Computed values

r2SCAN+U predicts that Mn6Mg4KO15 (space group Im-3m) has a magnetization of 0.86 T and a Fermi-level spin polarization of 100 %.

r2SCAN+U+rVV10 gives Hg3VS2F6 (space group C2/m) a principal EFG component V_zz at the V site of 7.44 ×10²¹ V/m², an EFG asymmetry (V) of 0.04, a size of the V NMR quadrupolar coupling C_Q of 9.36 MHz, a frequency of the uppermost V NQR line of 2.01 MHz, a principal EFG component V_zz at the S site of -7.36 ×10²¹ V/m² and an EFG asymmetry (S) of 0.13.

DFT (r2SCAN) predicts that NpCa2Na3S6 (space group C2/m) has a principal EFG component V_zz at the Ca site of 0.85 ×10²¹ V/m², an EFG asymmetry (Ca) of 0.04, a size of the Ca NMR quadrupolar coupling C_Q of 0.837 MHz and a frequency of the uppermost Ca NQR line of 0.179 MHz.

DFT (r2SCAN) gives Pt2MgLa2 (space group P4/mbm) a d_NN(La–Pt) of 2.96 Å and a d_NN(Mg–Pt) of 3.05 Å.

DFT (r2SCAN) gives Al2Ru3Ti (space group P4/mmm) a reflectivity (450 nm) of 50 %, a reflectivity (550 nm) of 44 %, a reflectivity (633 nm) of 38 % and a reflectivity (650 nm) of 37 %.

DFT (r2SCAN) predicts that AlPdNi4P (space group P4/mmm) has an average atomic basin volume of nickel from Bader analysis of 11.8 Å3, an average atomic basin volume of palladium from Bader analysis of 17.7 Å3, an average atomic basin volume of aluminum from Bader analysis of 5.8 Å3 and an average atomic basin volume of phosphorus from Bader analysis of 12.5 Å3.

hybrid DFT (HSE06) gives CuSbAs2 (space group I-42d) a calculated energy gap of 0.00 eV.

DFT (r2SCAN) gives Mg6RhAu5 (space group Cmmm) an electronic density of states N(E_F) with SO coupling of 0.31 per eV per atom.

DFT (r2SCAN) predicts that Au3In2Sn (space group P21/m) has an Au 5d orbital occupancy per atom of 9.6, a normalized first moment of the occupied Au 5d projected density of states about E_F of -4.89 eV, an In 5s orbital occupancy per atom of 1.4, a normalized first moment of the occupied In 5s projected density of states about E_F of -5.30 eV, an In 5p orbital occupancy per atom of 2.0 and a normalized first moment of the occupied In 5p projected density of states about E_F of -3.57 eV.

DFT (r2SCAN) predicts that LaZnSn (space group P63/mmc) has an average atomic basin volume of lanthanum from Bader analysis of 25.1 Å3, an average atomic basin volume of zinc from Bader analysis of 21.4 Å3 and an average atomic basin volume of tin from Bader analysis of 32.6 Å3.

DFT (r2SCAN) predicts that Ga4Zn3RhSr2 (space group P-4m2) has an abs. cross section per particle volume (small sphere in water, 400–700 nm) of 21 μm²/μm³ and an abs. cross section per particle volume (small sphere in water, 700–1350 nm) of 4.3 μm²/μm³.

DFT (r2SCAN) predicts that Mg2Pt3Sn2 (space group R3m) has a reflectivity (450 nm) of 39 %, a reflectivity (550 nm) of 54 %, a reflectivity (633 nm) of 61 % and a reflectivity (650 nm) of 62 %.

hybrid DFT (HSE06) gives Na3Y2MnSe6 (space group C2/m) a calculated E_g (direct) of 0.39 eV.

r2SCAN+rVV10 gives LiAsF6·3H2O (space group P6_3mc) an average electron effective mass of 0.99 m0.

DFT (r2SCAN) gives Al3AuSc2 (space group R-3m) a magnetization of 0.055 T and a Fermi-level spin polarization of 14 %.

r2SCAN+SOC gives GaCd2LiSe4 (space group I-4) a valence-band split-off energy of 0.37 eV, a valence-band spin splitting of 0.00 meV and a spin-splitting energy ΔE (CB) of 0.00 meV.